DFT results

H_i in α-zirconium(II) iodide was studied in r²SCAN+rVV10 with HSE06 band edges, where its unpaired electron number in the q = +1 state equals 0.00 and its unpaired electron number in the q = 0 state equals 1. Within r²SCAN+rVV10 with HSE06 band edges, vanadium at the gallium position in BaGaAlTe4 (space group P4/nbm) is found to have an unpaired electron number in the q = +1 state of 1 and an unpaired electron number in the q = 0 state of 2. Within r²SCAN+rVV10 with HSE06 band edges, V_Rb in Rb3Tl2I5 (space group C2/m) (Wyckoff site 4i, x = 0.2, y = 0, z = 0.8) (remark: further charges may be stable) is found to have an unpaired electron number in the q = 0 state of 1 and an unpaired electron number in the q = -1 state of 0.00. U_i in ReO3-type uranic oxide was studied in r²SCAN with HSE06 band edges (remark: further charges may be stable; The perfect crystal gains by a distortion that a defect or a carrier set off in another calculation, so it is probably unstable at 0 K, and these numbers are for the undistorted form), where its unpaired electron number in the q = +6 state equals 0.00 and its unpaired electron number in the q = +5 state equals 1. Within r²SCAN with HSE06 band edges, F_O in Bi2MgO4 (space group C2/m) (Wyckoff site 4i, x = 0.38, y = 0, z = 0.55) is found to have an unpaired electron number in the q = +1 state of 0.00, an unpaired electron number in the q = 0 state of 1 and an unpaired electron number in the q = -1 state of 0.00. Co_Ga in chalcopyrite silver gallium disulfide (space group I-42d) was studied in r²SCAN with HSE06 band edges, where its unpaired electron number in the q = 0 state equals 4 and its unpaired electron number in the q = -1 state equals 3. Within r²SCAN with HSE06 band edges, N_O in Ag6Mo10O33 (space group P-1) (Wyckoff site 2i, x = 0.19, y = 0.18, z = 0.52) is found to have an unpaired electron number in the q = +1 state of 0.00, an unpaired electron number in the q = 0 state of 1 and an unpaired electron number in the q = -1 state of 0.00. N on O's site in Bi2Mg4O9 (space group P-3c1) (site 6f at 0.3 0 0.25) was studied in r²SCAN with HSE06 band edges, where its unpaired electron number in the q = +3 state equals 2, its unpaired electron number in the q = +2 state equals 1, its unpaired electron number in the q = +1 state equals 0.00, its unpaired electron number in the q = 0 state equals 1 and its unpaired electron number in the q = -1 state equals 0.00.